Simulation summary

With PBEsol on HSE06 geometries, we obtain for lithium replacing gallium (LiGa) in zinc blende GaP [#216] (charge -1, spin 1/2, about C3v symmetry, nucleus: Ga with 4 P at 2.31 to 2.38 Å, 4.6 Å from the atom with the most spin, mean of 6 alike) a spin density integrated over the atom's Voronoi cell of 0.001 electrons.
Calculations on In on Hf's site next to Zr on Hf's site in monoclinic HfO2 [P21/c] (charge 0, spin 1/2, about C1 symmetry, nucleus: Hf with 7 O at 2.05 to 2.24 Å, 2.11 Å from the atom with the most spin) with HSE06 yield a spin density integrated over the atom's Voronoi cell of -0.007 electrons, a p contribution to the site's PAW-sphere spin magnetisation of -0.001 electrons and a d-orbital spin population in the atom's PAW sphere of -0.008 electrons.
With r2SCAN on HSE06 geometries, we obtain for the hydrogen-lanthanum pair (H(i)–La(Hf)) in HfZrO4 [#7] (polar orthorhombic phase, Hf and Zr in alternate (001) planes, charge +1, spin 1/2, about C1 symmetry, nucleus: La with 8 O at 2.30 to 2.94 Å and 1 H at 2.92 Å, part of the defect, 2.31 Å from the atom with the most spin) (remark: a lower, rearranged state exists) a spin density integrated over the atom's Voronoi cell of 0.033 electrons.
With r2SCAN on HSE06 geometries, we obtain for the magnesium-boron pair (MgB–BN) in h-BN (at the measured lattice, charge +2, spin 1/2, about Cs symmetry, nucleus: Mg with 3 N at 2.15 to 2.18 Å and 1 B at 2.28 Å, part of the defect, 2.28 Å from the atom with the most spin) a spin density integrated over the atom's Voronoi cell of 0.065 electrons.
With r2SCAN on HSE06 geometries, we obtain for selenium replacing oxygen (SeO) in alpha-Al2O3 (charge +1, spin 1/2, about C2 symmetry, nucleus: Se with 4 Al at 2.18 to 2.33 Å, part of the defect and with the most spin) (remark: this charge is never the stable one) a spin density integrated over the atom's Voronoi cell of 0.577 electrons.
With PBEsol on HSE06 geometries, we obtain for selenium replacing nitrogen (SeN) in beta-Si3N4 (charge -2, spin 1/2, on the N site with 3 Si at a mean 1.74 Å, about C1 symmetry, nucleus: Si with 4 N at 1.69 to 1.75 Å, 5.53 Å from the atom with the most spin) (remark: this charge is never the stable one) a spin density integrated over the atom's Voronoi cell of 0.006 electrons.
With r2SCAN on HSE06 geometries, we obtain for Sn on La's site in hexagonal La2O3 [P-3m1] (charge 0, spin 1/2, about C3v symmetry, nucleus: La with 7 O at 2.40 to 2.74 Å, 5.63 Å from the atom with the most spin, mean of 3 alike) (remark: this charge is never the stable one) a spin density integrated over the atom's Voronoi cell of 0.002 electrons.
With PBEsol on HSE06 geometries, we obtain for the lithium-vacancy pair (Li(i)–V(Si)) in diamond cubic Si [#227] (charge +1, spin 1, about C3v symmetry, nucleus: Si with 4 Si at 2.35 to 2.39 Å, 6.68 Å from the atom with the most spin, mean of 3 alike) a spin density integrated over the atom's Voronoi cell of -0.002 electrons.
With HSE06, we obtain for the phosphorus-cadmium pair (PN–CdGa) in hexagonal GaN (charge 0, spin 1/2, about Cs symmetry, nucleus: Cd with 3 N at 2.12 to 2.13 Å and 1 P at 2.42 Å, part of the defect, 2.42 Å from the atom with the most spin) a spin density integrated over the atom's Voronoi cell of 0.094 electrons, a l = 0 projected spin population in the atom's PAW sphere of -0.010 electrons, a p contribution to the site's PAW-sphere spin magnetisation of 0.049 electrons, a d-orbital spin population in the atom's PAW sphere of 0.046 electrons and a f component of the site's PAW-sphere spin magnetisation of 0.005 electrons.
Calculations on mercury replacing aluminum (HgAl) in wurtzite AlN (charge 0, spin 1/2, about C3v symmetry, nucleus: Hg with 4 N at 2.16 to 2.27 Å, part of the defect, 2.27 Å from the atom with the most spin) with DD-PBE0 on HSE06 geometries yield a spin density integrated over the atom's Voronoi cell of 0.098 electrons.
Calculations on the antimony-phosphorus pair (SbSi–PGe) in zinc blende SiGe (an ordered alloy, charge +1, spin 1/2, about C3v symmetry, nucleus: Si with 4 Ge at 2.40 Å, 10.25 Å from the atom with the most spin, mean of 3 alike) with r2SCAN on HSE06 geometries yield a spin density integrated over the atom's Voronoi cell of 0.009 electrons.
With DD-PBE0 on HSE06 geometries, we obtain for the sodium-magnesium pair (Na(i)–Mg(Si)) in α-quartz SiO2 (charge 0, spin 1/2, about C1 symmetry, nucleus: Mg with 4 O at 1.82 to 1.97 Å, part of the defect, 1.97 Å from the atom with the most spin) a spin density integrated over the atom's Voronoi cell of -0.011 electrons.
With DD-PBE0 on HSE06 geometries, we obtain for Zn on Sn's site in rutile SnO2 [P42/mnm] (charge +1, spin 3/2, about Cs symmetry, nucleus: Sn with 6 O at 2.01 to 2.15 Å, 2.15 Å from the atom with the most spin, mean of 2 alike) (remark: a lower, rearranged state exists) a spin density integrated over the atom's Voronoi cell of -0.006 electrons.
With r2SCAN on HSE06 geometries, we obtain for Mo on Si's site in 3C-SiC [F-43m] (3C polytype, charge +1, spin 1/2, about D2d symmetry, nucleus: C with 3 Si at 1.89 to 1.91 Å and 1 Mo at 1.98 Å, 1.98 Å from the atom with the most spin, mean of 4 alike) a spin density integrated over the atom's Voronoi cell of 0.017 electrons.
With r2SCAN on HSE06 geometries, we obtain for Cu on Zn's site next to Sn on Zn's site in wurtzite ZnO [P63mc] (charge +2, spin 1/2, about C1 symmetry, nucleus: Cu with 4 O at 1.89 to 2.30 Å, part of the defect and with the most spin) a spin density integrated over the atom's Voronoi cell of 0.659 electrons.
Calculations on Te on As's site next to a vacancy of Ga in zinc-blende GaAs [F-43m] (charge 0, spin 1, about C3v symmetry, nucleus: Ga with 4 As at 2.44 to 2.47 Å, 2.44 Å from the atom with the most spin, mean of 3 alike) with PBEsol on HSE06 geometries (remark: the ground state is unsure; probably depends on the cell's size) yield a spin density integrated over the atom's Voronoi cell of 0.010 electrons.
Calculations on the oxygen-silicon pair (O(i)–Si(Zr)) in m-ZrO2 (charge -1, spin 1/2, about C1 symmetry, nucleus: Si with 4 O at 1.63 to 1.65 Å, part of the defect, 1.63 Å from the atom with the most spin) with HSE06 (remark: this charge is never the stable one) yield a spin density integrated over the atom's Voronoi cell of 0.011 electrons, a l = 0 projected spin population in the atom's PAW sphere of -0.001 electrons, a p contribution to the site's PAW-sphere spin magnetisation of 0.001 electrons and a d-orbital spin population in the atom's PAW sphere of 0.007 electrons.
With r2SCAN on HSE06 geometries, we obtain for the vacancy-fluorine pair (VO–FO) in rutile GeO2 [#136] (charge 0, spin 1/2, about C2v symmetry, nucleus: F with 1 Ge at 1.82 Å, part of the defect, 2.18 Å from the atom with the most spin) a spin density integrated over the atom's Voronoi cell of 0.030 electrons.
Calculations on the vacancy-molybdenum pair (VIn–MoIn) in bixbyite In2O3 (charge +1, spin 1/2, on the In site with 6 O at a mean 2.18 Å and the In site with 6 O at a mean 2.19 Å, about C1 symmetry, nucleus: Mo with 6 O at 1.75 to 2.20 Å, part of the defect, 5.45 Å from the atom with the most spin) with r2SCAN on HSE06 geometries (remark: this charge is never the stable one) yield a spin density integrated over the atom's Voronoi cell of 0.000 electrons.
With PBEsol on HSE06 geometries, we obtain for Hg on Ge's site in diamond-cubic Ge [Fd-3m] (at the measured lattice, charge -1, spin 1/2, about Cs symmetry, nucleus: Hg with 4 Ge at 2.50 to 2.59 Å, part of the defect, 2.59 Å from the atom with the most spin) (remark: probably depends on the cell's size; sensitive to the k-mesh) a spin density integrated over the atom's Voronoi cell of 0.071 electrons.
Calculations on P on Si's site next to Ti on Hf's site in HfSiO4 [I41/amd] (charge -1, spin 1, about Cs symmetry, nucleus: P with 4 O at 1.51 to 1.56 Å, part of the defect, 3.17 Å from the atom with the most spin) with HSE06 yield a spin density integrated over the atom's Voronoi cell of 0.003 electrons and a p contribution to the site's PAW-sphere spin magnetisation of 0.002 electrons.
Calculations on the vacancy-vacancy pair (VO–VO) in ZrSiO4 [#141] (charge +1, spin 1/2, about C2v symmetry, nucleus: Si with 4 O at 1.63 to 1.65 Å, 5.47 Å from the atom with the most spin, mean of 2 alike) with r2SCAN on HSE06 geometries yield a spin density integrated over the atom's Voronoi cell of 0.003 electrons.
Calculations on indium on the phosphorus site (InP) in ZB InP (charge -1, spin 1/2, about Cs symmetry, nucleus: In with 3 P at 2.54 to 2.56 Å and 1 In at 2.79 Å, 2.79 Å from the atom with the most spin) with PBEsol on HSE06 geometries yield a spin density integrated over the atom's Voronoi cell of 0.192 electrons.
With r2SCAN on HSE06 geometries, we obtain for cobalt replacing silicon (CoSi) in sinoite (Si2N2O) (charge -2, spin 3/2, about C1 symmetry, nucleus: Co with 1 O at 1.87 Å and 3 N at 1.95 to 1.96 Å, part of the defect and with the most spin) a spin density integrated over the atom's Voronoi cell of 2.580 electrons.